formula, symmetry, system, theory, distance from W to its farthest first-shell neighbor [Å], change in cell volume [%]
orthorhombic WTeO3Se3, "Cmm2, no. 35", under 4 GPa pressure, DFT (LDA), 1.837, -15.95